Calculations on the gas-phase dissociative ionization e⁻ + MoCpH(CO)3 → MoCpH(CO)2 + CO⁺ + 2 e⁻ with B2GP-PLYP-D3(BJ)//ωB97X-D3(BJ) (remark: not checked against measurements; a ground state's spin is unsure) yield a thermodynamic threshold energy at 0 K of 16.37 eV. With PBE0-D3(BJ)//ωB97X-D3(BJ), we obtain for the gas-phase dissociative ionization e⁻ + Mo(NtBu)2H → Mo(NtBu)2⁺ + H + 2 e⁻ (remark: not checked against measurements) a thermodynamic threshold energy at 0 K of 9.16 eV. With ωB97M-V//ωB97X-D3(BJ), we obtain for the gas-phase dissociative electron attachment e⁻ + CrCp → Cr + Cp⁻ (remark: not checked against measurements) a thermodynamic threshold energy at 0 K of 0.72 eV. With PBE0-D3(BJ)//ωB97X-D3(BJ), we obtain for the gas-phase dissociative electron attachment e⁻ + Sb(SiMe3)3 → Sb(SiMe3)2 + SiMe3⁻ (remark: not checked against measurements) a thermodynamic threshold energy at 0 K of 2.02 eV. With ωB97M-V//ωB97X-D3(BJ), we obtain for the ion-pair process e⁻ + MnH(CO) → [MnH]⁻ + [CO]⁺ + e⁻ (gas phase) (remark: not checked against measurements) a thermodynamic threshold energy at 0 K of 13.99 eV. Calculations on the formation of the C2HF⁺/H⁻ ion pair in electron collisions with free CH2=CF molecules (parent molecule: 1-fluorovinyl radical) with PBE0-D3(BJ)//ωB97X-D3(BJ) (remark: not checked against measurements) yield a thermodynamic threshold energy at 0 K of 12.68 eV. Calculations on the gas-phase dissociative electron attachment e⁻ + SiMe3Et → SiMe3 + C2H5⁻ with CCSD(T)//ωB97X-D3(BJ) (remark: not checked against measurements) yield a thermodynamic threshold energy at 0 K of 4.00 eV. Calculations on the gas-phase dissociative electron attachment e⁻ + SiMe2(NMe2)2 → SiMe2(NMe2)⁻ + NMe2 with r2SCAN-D4//ωB97X-D3(BJ) (remark: not checked against measurements) yield a thermodynamic threshold energy at 0 K of 3.06 eV.